| compound | space group | system | theory | computed direct gap E_g,dir [eV] |
|---|---|---|---|---|
| V2CoIrSi2 | P-4m2 | +2% uniaxial strain along [110] | DFT (PBEsol) | 0.295 |